| compound | space group | functional | remark | mixing energy relative to KNbO3 and CsNbO3 in the R3m structure [meV per atom] |
|---|---|---|---|---|
| CsKNb2O6 | R3m | r2SCAN | doubtful: the cell and its end members may not have kept one structure | 27.03 |
| CsK2Nb3O9 | P3m1 | PBEsol | doubtful: the cell and its end members may not have kept one structure | 15.47 |
| Cs2KNb3O9 | P3m1 | PET-OMat-S (machine-learned potential) | doubtful: the cell and its end members may not have kept one structure | 15.42 |